Computed values

| formula | case | functional | remark | result |
|---|---|---|---|---|
| surface formed by adsorbing H atoms on bare amorphous InGaZnO4 at an areal density of 15.5 nm⁻² | simulation cell with a 1.16 nm² cross-section parallel to the surface | r²SCAN+rVV10 | a rebuilt layer, which a real surface needn't reach; electrons probably enter the slab's conduction band, so it's sensitive to the cell and method; one patch of a glass that a learned potential made | shift of the vacuum level from the unmodified surface (against the potential deep in the slab) -0.62 eV |
| dissociation of adsorbed SiBr3Cl into SiBr2Cl* and Br* on Si-terminated TaSi2(10-12) | - | harmonic transition-state theory on RPBE//rev-vdW-DF2 | - | log10 of the backward rate constant in s⁻¹ (300 °C, per site at unit coverages) 0.4; log10 of the reaction probability per collision from the gas (300 °C) -12.2 |
| gas-phase reaction Al(NMe2)3 + NH3 → Al(NH2)(NMe2)2 + HNMe2 | - | r²SCAN-D4//PBE0-D3(BJ) | not checked against measurements | reaction enthalpy at 298 K -1.7 kJ/mol |
| Ru at the Σ3 (112) symmetric tilt boundary with a [1-10] tilt axis in fcc copper | taking the place of copper atoms, 3.19 solute atoms per square nanometre | r²SCAN | - | shortest Ru-Cu distance 2.50 Å; Bader charge of the Ru solute -0.21 e; expansion normal to the boundary, relative to the clean one 0.04 Å |